DFT results

PBE+D3(BJ) run on ordered PtS0.5SeTe0.5 (Pm, #6), -3.6% biaxial strain in the (100) plane, other dimensions held finished: mean distance to the nearest neighbour = 2.459 Å, shortest distance from Pt to its first shell of neighbours = 2.369 Å, longest distance from Pt to its first shell of neighbours = 2.626 Å
PBEsol run on Al5P2As3 (R3m) finished: formation energy = -0.49 eV/atom
PBE run on Ni7Al2Ge2 (P-6m2), -1.5% biaxial strain in the (0001) plane finished: computed band gap = 0.00 eV
PBEsol run on Ga2H3P3O9 (P63/m, #176) finished: electron effective mass = 0.78 m_e
LDA run on RbLaF4 (R-3m), +1.6% biaxial strain in the (0001) plane finished: lattice constant a = 4.218 Å, lattice constant c = 21.00 Å, density = 4.624 g/cm³, mean distance to the nearest neighbour = 2.407 Å, shortest distance from Rb to its first shell of neighbours = 2.739 Å, longest distance from Rb to its first shell of neighbours = 3.022 Å
PBE+U run on TlCuMnO2 (Pnma, #62) finished: volume = 16.8 Å³/atom
PBEsol run on Zr2TiNiSi4 (Pm, #6), -1% biaxial strain in the (010) plane finished: volume = 15.4 Å³/atom
MACE-MPA-0 (machine-learned potential) run on Na2H2BiI (Pm, #6) (remark: doubtful: it relaxed to a cell whose proportions differ from the given one's by over 8%) finished: formation energy = -0.41 eV/atom
PBEsol run on ordered W0.75Mo0.25Si2 (P2/m, #10), -3.6% biaxial strain in the (010) plane finished: lattice constant a = 4.353 Å, lattice constant b = 4.584 Å, lattice constant c = 7.551 Å, density = 9.612 g/cm³, mean distance to the nearest neighbour = 2.506 Å, shortest distance from W to its first shell of neighbours = 2.511 Å
PBEsol run on Cr3PdN (Pm-3m, #221) (remark: doubtful) finished: density of states within about 0.2 eV of the Fermi level = 1.372 states/eV per atom, shear modulus (Hill average) = 154.2 GPa, Young's modulus (Hill average) = 391.9 GPa, elastic constant C11 = 551.2 GPa, elastic constant C12 = 152.8 GPa, elastic constant C44 = 129.8 GPa
PBE+D2 run on Sr2H2ClBr (P4mm, #99), at 4 GPa finished: mean electronic relative permittivity = 3.961, long-wavelength refractive index (mean over directions) = 1.990, birefringence (extraordinary less ordinary index) = 0.007
MACE-MPA-0 (machine-learned potential) run on FeNiB (Amm2, #38) finished: formation energy = -0.26 eV/atom
SevenNet-0 (machine-learned potential) run on BaMnIrAs2 (I-4m2) finished: formation energy = -0.63 eV/atom
revPBE+D3(BJ) run on In2PSb (R3m) finished: volume = 29.9 Å³/atom
HSE06 run on TiSi5N8 (R-3m, #166) finished: computed smallest direct gap = 2.268 eV
PET-OMAD-S (machine-learned potential) run on ordered W0.5Mo0.5B2 (R-3m, #166), +0.75% biaxial strain in the (10-10) plane finished: volume = 9.1 Å³/atom